Calculated properties

monoclinic ordered Sn0.4Si0.1Ge0.5 in Cm, Bi dopant on a Sn site (BiSn) (site 2 of 4), site fraction 1/12
functional: r2SCAN
density of states N(E) averaged over approximately E_F ± 0.4 eV: 0.160 states/eV per atom

B2 CoSi, Zn dopant on a Si site (ZnSi), site fraction 1/16
functional: optB88-vdW
remark: doubtful: it includes the strain energy of another functional's geometry
substitution energy: -0.37 eV

monoclinic Nb6 Ta2 Ti1 in C2/m, (001) surface plane, slab thickness = 20.1 Å
functional: HSE06
density of states N(E) averaged over approximately E_F ± 0.2 eV: 1.074 states/eV per atom

orthorhombic C1 N1 in Pnnm
functional: DSH
calculated max. energy gap near E_F: 5.967 eV
calculated occupied-unoccupied gap: 5.967 eV

tetragonal ordered Hf0.5Zr0.5NbSn in I4mm, neutral Nb on the Sn site (NbSn) (next to 1 Hf, 4 Nb and 4 Zr), cell size N_atoms = 30
functional: PBEsol
density of states N(E) averaged over approximately E_F ± 0.4 eV: 0.644 states/eV per atom

rhombohedral Pd1 Pt2 Si4 in R-3m, Ag dopant on a Pt site (AgPt), site fraction 1/8
functional: PBEsol
substitution energy: 2.56 eV

orthorhombic Bi3 Ni1 in Pnma, (010) surface plane, slab thickness = 10.2 Å
functional: HISS
work function φ: 4.28 eV

tetragonal C1 N3 Nb2 Ti2 in P4/mmm
functional: PBEsol+DMFT
calculated E_g: 0.00 eV